Calculated properties

Formula, Space group, Theory, Remark, Formation energy [eV/atom]
TaCo6Ti5, Cmmm, PET-OMat-S (machine-learned potential), -, -0.3
CuAgCrO4, I-4, RPA@r2SCAN, -, -1.1
TiTaCo4Ni2, Pmm2, LDA, doubtful, -0.4
Pd5AuBi4, Immm, r2SCAN, -, -0.2